| crystal | space group | theory | result | measured |
|---|---|---|---|---|
| Ca3HfCAs2 | P-6m2 | DFT (PBE) | density ρ 4.493 g cm⁻³; average distance from each atom to its closest neighbor 2.631 angstrom; cell parameter a 4.178 angstrom; cell parameter along the c axis 11.26 angstrom; mean distance between the hafnium site and the 3 closest atoms 2.412 angstrom | - |
| W2Re2S3Se5 | P3m1, no. 156 | PBE+D3(BJ) | density ρ 9.154 g cm⁻³; average distance from each atom to its closest neighbor 2.463 angstrom; cell parameter a 3.214 angstrom; cell parameter along the c axis 24.96 angstrom; mean distance between the rhenium site and the 6 closest atoms 2.470 angstrom | - |
| NbReS2Se2 | R3m | PBE+D3(BJ) | density ρ 7.475 g cm⁻³; average distance from each atom to its closest neighbor 2.468 angstrom; cell parameter a 3.318 angstrom; cell parameter along the c axis 35.02 angstrom; mean distance between the niobium site and the 6 closest atoms 2.518 angstrom | - |
| niobium | Im-3m, no. 229 | DFT-LDA | density ρ 9.071 g cm⁻³; average distance from each atom to its closest neighbor 2.806 angstrom; cell parameter a 3.240 angstrom; mean distance between the niobium site and the 8 closest atoms 2.806 angstrom | density 8.6 g/cm³ (bcc, 293 K), a = 3.299 Å (298 K) |